DFT results

ZnC4N2S4O8F12 in P21/c was studied in r²SCAN+rVV10, where its absolute value of the nuclear quadrupole coupling constant of nitrogen equals 4.44 MHz and its maximum nitrogen nuclear quadrupole resonance (NQR) frequency equals 3.67 MHz. the rubidium chromium tin bromide Rb3Cr2SnBr9 in P-3m1 was studied in r²SCAN+U+rVV10, where its shortest Cr–Br bond length equals 2.62 Å, its shortest Sn–Br bond length equals 2.85 Å and its shortest Rb–Br bond length equals 3.77 Å. intermetallic Zr2WCo3 in R-3m was studied in DFT (r2SCAN), where its D_calc equals 9.97 g/cc. Within DFT (r2SCAN), Y3Co3Si7 in Amm2 is found to have a volume of 15.8 Å³/atom.